clean RuAl(110) slab, Cl atom (in AlCl2; bonded to Al) of reacted AlCl3 (split into AlCl2 (on Ru) and Cl (on Al and Ru)), surface concentration Γ = 1.00 nm⁻²; PBEsol ΔSCF on r2SCAN+rVV10 geometries (remark: not checked against measurements; other products may be lower); BE(Cl 2p3/2) + Φ(adsorbate-free surface) − BE(Cl 2p3/2, Cl bonded to Al in AlCl3 gas): -3.18 eV
the aqueous cleavage of the Ge-H bond of GeH(GeH3)2-H (a cluster model of germanium) by F⁻, 2 further explicit waters, etchant at 1 mol/L, direct path with no adduct; ωB97M-V/SMD//B3LYP-D4 (remark: this method missed its lab check); relative Gibbs energy of the pre-reactive complex (25 °C, separated reactants as zero): 29.4 kJ/mol; free energy barrier measured from the isolated reactants at 25 °C for forming Ge–F and breaking Ge–H with H transfer: 165.4 kJ/mol; G(product complex) − G(separated reactants) at 25 °C: 40.0 kJ/mol
amorphous In-Ga-Zn oxide (In:Ga:Zn = 1:2:1), Ga atom (neighbours O at 1.82, 1.83 and 1.87 Å; nearest metal Ga at 2.95 Å; 1.88 Å from the defect) at an O vacancy (charge +1; the missing O was bonded to 3 Ga; nearest metals Ga at 1.7 Å, Ga at 1.9 Å, Ga at 2.6 Å, Ga at 3.4 Å and Zn at 3.4 Å); HSE06 on r2SCAN geometries (remark: a learned potential made the glass; this form is never the stable one in HSE06); local s spin magnetization inside the PAW sphere: 0.054 electrons; p spin population ρ_p inside the atom's PAW sphere: 0.079 electrons; d spin density integrated over the atom's PAW sphere: 0.012 electrons
SiF3-NHSiH3 + 2 HF reaction in water (Si–N cleavage, silicon nitride cluster model), 1 M pre-complexed etchant, +3 explicit H2O, associative route; DLPNO-CCSD(T)/CBS//B3LYP-D4 plus ωB97M-V/SMD solvation (remark: this method missed its lab check; in ωB97M-V/SMD it lies below a neighboring minimum, so is no barrier from that side); Gibbs free energy change from the isolated reactants to the second transition state (hydrogen transfer) at 25 °C: 13.8 kJ/mol
gaseous OSiMe3, name: trimethylsiloxyl radical; ωB97M-V without VV10//ωB97X-D3(BJ) (remark: not checked against measurements); isotropic static electronic polarizability: 10.4 Å³
iridium in #225, randomly located boron interstitial defects (B_i), defect-to-lattice-site ratio 2.9:100; GGA-PBEsol; N(E_F): 0.89 states/(eV atom)
Zr-alloyed anatase TiO2 with 1 Zr on the Ti sublattice per 8 formula units, single-domain P-42m phase at 0 K, (101) thin film with 0% in-plane biaxial strain, axes as in undistorted anatase, strain held fixed; r2SCAN+rVV10 with PBEsol's Born charges and ε∞ (remark: this method missed its lab check; r2SCAN+rVV10 missed a lab check of how strain shifts anatase's soft mode); change in out-of-plane polarization from 0 to 1 MV/cm, for the softer sign of the field: 5.96 μC/cm²; volumetric energy storage density (ESD) at 1 MV/cm across the film thickness in the softer bias polarity: 2.87 J/cm³
[RuF4(OH)(H2O)]- (solvent: water), spin-1 octahedral complex; ωB97M-V/SMD//B3LYP-D4 with no outer waters; q_IAO(Ru): 1.83 e; average F ligand charge (IAO): -0.64 e; IAO charge on the hydroxide ligand: -0.44 e; net charge on the water ligand from IAO population analysis: 0.17 e; IAO charge on the most positive H: 0.444 e; net spin population (α − β) on Ru: 1.66
elementary step CCCHCHCC* + * → CHCHCC* + C2* on Mo(321); r2SCAN+rVV10//rev-vdW-DF2 (remark: the same calculation in rev-vdW-DF2 missed its lab check); reaction barrier measured from the adsorbed reactant: 0.93 eV
a-Si3N4 with 4.3 NH2/nm² and 4.3 NH/nm², reaction N-H* + SiPh(OMe)3 → N-SiPh(OMe)2* + MeOH (SiPh(OMe)3 = trimethoxy(phenyl)silane), surface cell area 1.16 nm², p = 10 Pa; transition-state theory on r2SCAN+rVV10 (remark: this method missed its lab check on sticking probabilities; its edge-sharing tetrahedra may be unusually reactive; one patch of a glass that a learned potential made; the adsorbed and transition states count from slightly different forms of the surface; the slab has a lower form); Arrhenius activation energy referenced to the adsorbed state at 250 °C: 1.19 eV; log10 of the attempt frequency for reaction from the adsorbed state in s⁻¹ at 250 °C: 10.9; log10 of the rate constant from the adsorbed state in s⁻¹ at 250 °C: -0.6
Co replacing Si at the (011) twin boundary of C54-type TiSi2, solute coverage 3.53 nm⁻², axes a < b < c; LDA (remark: the functionals differ on the solute's moment); μ(Co solute): 0.00 μB
MoSi2 in I4/mmm, Na migration by the vacancy mechanism, on Si's site, paired with a vacancy of Si; PBEsol on r2SCAN geometries (remark: not checked against measurements; activation energies built on it missed their lab check); migration energy in the (001) plane: 1.01 eV; upper bound on the barrier to 3D long-range migration, E_m: 1.82 eV; peak energy of the highest impurity–vacancy exchange step, measured from the most strongly bound impurity–vacancy pair: 0.22 eV